Simulation summary

| crystal | space group | case | theory | remark | result |
|---|---|---|---|---|---|
| gaseous Pt(CO)3(SMe2) | - | name: tricarbonyl(dimethyl sulfide)platinum | binary-encounter-Bethe (BEB) theory on Hartree-Fock orbitals with an ωB97M-V threshold | not checked against measurements | σ_ion (total, electron impact, 50 eV) 20.4 Å²; σ_ion (total, electron impact, 70 eV) 22.1 Å²; σ_ion (total, electron impact, 100 eV) 22.1 Å²; σ_ion (total, electron impact, 200 eV) 18.2 Å²; σ_ion (total, electron impact, 500 eV) 11.0 Å²; σ_ion (total, electron impact, 1000 eV) 6.79 Å² |
| initially bare ZrN(100) with 4.8 N per 100 Å² replaced by O | - | 0.84 nm² slab cell | rev-vdW-DF2//r2SCAN+rVV10 | - | work function 2.90 eV; change in work function from the unmodified surface 0.18 eV |
| HfSiO4 | I41/amd | Al on Si's site next to B on Si's site, in its lowest form at each charge | HSEsol | the supercell may bias an open shell's anisotropy; not checked against measurements | linear strain dependence of the formation energy under in-plane biaxial tension on (001), defect charge -1, Fermi level pinned at the valence band edge 20 meV/%; lowest slope of formation energy vs. tensile strain among defect orientations, uniaxial stress along [100], charge -1, Fermi level at the valence band maximum -19 meV/%; formation energy change per unit tensile strain under [100] uniaxial stress, highest value over orientations, q = -1, E_F at the valence band maximum 38 meV/% |
| beta-Ga2O3 | C2/m | Cl on O's site next to N on O's site, charge +1, spin 1/2, on the O site with 3 Ga at a mean 1.91 Å and the O site with 3 Ga at a mean 1.87 Å, about C1 symmetry, nucleus: O with 3 Ga at 1.80 to 1.95 Å, 2.97 Å from the atom with the most spin | r2SCAN on HSE06 geometries | - | ¹⁷O quadrupolar coupling constant C_Q 6.18 MHz; Voronoi atomic spin population ρ 0.023 electrons |
| a-InGaZnO₄ model prepared by cooling at 3 K/ps | - | O atom (bonded to 1 Ga and 3 Zn; 2.79 Å from the defect) at an O vacancy with one H 2.2 Å away (charge -1; as H on metal; the missing O was bonded to 2 Ga and 1 Zn; the metals nearest to the vacant site are Ga at 1.6 Å, Ga at 1.6 Å, Zn at 2.1 Å, Ga at 3.2 Å and Zn at 3.4 Å) | HSE06 on r2SCAN geometries | such values missed their lab check; a learned potential made the glass; metals trap two of the electrons, and in HSE06 such forms are almost never as stable as charge +1 | C_Q (e²qQ/h) of ¹⁷O 2.32 MHz |
| clean Ru(0001) | - | F atom (bonded to Ti, and to Ru of the surface; F-Ti 1.91 Å, F-surface Ru 2.13 Å) of intact adsorbed TiF4, adsorbed at an areal density of 0.99/nm² | RPBE ΔSCF on r2SCAN+rVV10 geometries | not checked against measurements | F 1s binding energy shift relative to F bonded to Ti in gas-phase TiF₄ (work function of the adsorbate-free surface added) -3.70 eV |
| reaction Si(CH3)2(N(CH3)2)* → Si(CH3)(N(CH3)2)* + CH3* on W(110) | - | - | harmonic transition-state theory on optB88-vdW//rev-vdW-DF2 | the same calculation in rev-vdW-DF2 missed its lab check on barriers | log10 k_fwd (s⁻¹) at 200 °C 6.9; log10 k_fwd (s⁻¹) at 300 °C 8.0; log10 k_fwd (s⁻¹) at 400 °C 8.8; log10 of the backward rate constant in site⁻¹ s⁻¹ at 300 °C and unit coverages 3.0 |
| amorphous SiO₂ with a surface OH concentration of 4.1 per nm² | - | reaction O-H* + O-Cu(dmap)* → (O)2Cu* + Hdmap (later ligand exchange; following O-H* + Cu(dmap)2 → O-Cu(dmap)* + Hdmap; the grafted Cu is bonded to one O of the surface; dmap = 1-dimethylamino-2-propoxo), in-plane supercell area 1.45 nm² | r2SCAN+rVV10 | may be largely strain; one patch of a glass that a learned potential made | ZPE(separated products) − ZPE(initial state) -0.03 eV |